{"formula": "rutile GeO₂ (P42/mnm) with Ti/(Ti+Ge) = 4.17% (1.5×10²¹ cm⁻³)", "case": "periodic neutral impurities, r2SCAN lattice of the undoped host, spin-orbit coupling neglected", "xc": "LAK on r2SCAN geometries", "remark": "not checked against measurements", "calculated undoped host band gap [eV]": 2.870}
{"formula": "InP (F-43m) with Pb on 6.25% of the In sites (1.2×10²¹ cm⁻³)", "case": "periodic array of neutral dopants, at the undoped r2SCAN+rVV10 lattice, no spin-orbit coupling", "xc": "HSE06 on r2SCAN geometries", "remark": "not checked against measurements", "calculated undoped host band gap [eV]": 1.389}
{"formula": "β-Ga₂O₃ (C2/m) with 8.33% Bi occupancy of the Ga sublattice (N_Bi = 3.2×10²¹ cm⁻³)", "case": "charge-neutral periodic doping, site bonded to 6 oxygen atoms, cell fixed to the undoped r2SCAN lattice, no spin-orbit interaction", "xc": "TASK on r2SCAN geometries", "remark": "not checked against measurements", "calculated undoped host band gap [eV]": 4.060, "calculated gap between occupied and unoccupied bands of the doped supercell at the sampled k-points [eV]": 3.158}
{"formula": "Zn₂SnO₄ (P₄₁₂₂) with W at 3.12% of the Zn positions and a dopant density of 7.7×10^20 cm^-3", "case": "ordered array of neutral impurities, 6 nearest-neighbor O, pure host's r2SCAN lattice, local symmetry 2, spin-orbit coupling neglected", "xc": "LAK on r2SCAN geometries", "remark": "not checked against measurements", "calculated undoped host band gap [eV]": 2.267}
{"formula": "AlSb (F-43m) with a substitutional selenium concentration of 1.1×10²¹ cm⁻³ (6.25% of the antimony sublattice)", "case": "regular array of uncharged dopant atoms, r2SCAN+rVV10-optimized cell of the undoped host, spin-orbit effects omitted", "xc": "HSE06 on r2SCAN geometries", "remark": "not checked against measurements", "calculated undoped host band gap [eV]": 1.738}
{"formula": "Be-doped 3C-SiC (F-43m) with 6.25% of the Si sites substituted (3.0×10²¹ cm⁻³)", "case": "neutral dopants in a periodic supercell, lattice constants fixed at the undoped r2SCAN values, -43m site symmetry, without SOC", "xc": "r²SCAN", "remark": "not checked against measurements", "calculated undoped host band gap [eV]": 1.720}
{"formula": "BP (F-43m) with Mg on 1.56% of the B sites (6.7×10²⁰ cm⁻³)", "case": "periodic array of neutral dopants, at the undoped r2SCAN lattice, no spin-orbit coupling", "xc": "HSE06 on r2SCAN geometries", "remark": "not checked against measurements", "calculated undoped host band gap [eV]": 1.963}
{"formula": "InAlP2 (P-4m2) with Ge on 6.25% of the P sites (1.4×10²¹ cm⁻³)", "case": "ordered alloy, periodic array of neutral dopants, at the undoped r2SCAN lattice, no spin-orbit coupling", "xc": "HSE06 on r2SCAN geometries", "remark": "not checked against measurements", "calculated undoped host band gap [eV]": 2.265}